Calculated properties

[HSE06@PBE] GaSe, ultrathin sheet, bilayer, 0° twist, Se atop Ga: E_vac − E_VBM = 5.87 eV
[r2SCAN+D3(BJ)] InGaSSe, ultrathin sheet, bilayer, 0° twist, Se atop S (remark: doubtful): E_vac − E_VBM = 6.05 eV
[revPBE+D3(BJ)] Bi2SeTe2, ultrathin sheet, bilayer, 0° twist, Te atop Se (remark: doubtful): E_vac − E_VBM = 5.51 eV
[LDA] ScBiSe2Te, ultrathin sheet (remark: doubtful): E_vac − E_VBM = 6.40 eV
[r2SCAN+D3(BJ)] CdCl2, sheet: E_vac − E_VBM = 8.36 eV
[PBE+D3(BJ)] BiSbSe2Te, ultrathin sheet: E_vac − E_VBM = 5.56 eV
[PBEsol+D3] Ga2SeS, ultrathin sheet, two monolayers stacked with a 180° twist, sulfur above gallium (remark: doubtful): E_vac − E_VBM = 5.38 eV
[PBE+D3(BJ)] BiSbTe3, ultrathin sheet, two monolayers stacked with a 180° twist, tellurium above antimony: E_vac − E_VBM = 4.79 eV
[revPBE+D3] PbI2, ultrathin sheet, double layer, interlayer rotation 180°, I over a subsurface I site: E_vac − E_VBM = 6.28 eV
[optB86b-vdW] InTe, ultrathin sheet, 180°-twisted bilayer, Te-on-Te stacking: E_vac − E_VBM = 5.35 eV
[PBE] SnBiSbS4, ultrathin sheet, double layer, interlayer rotation 180°, S over a subsurface S site (remark: doubtful): E_vac − E_VBM = 5.75 eV
[PBE+D3(BJ)] LaLuGeI2, ultrathin sheet, parallel-stacked bilayer, I on top of I (remark: doubtful): E_vac − E_VBM = 4.36 eV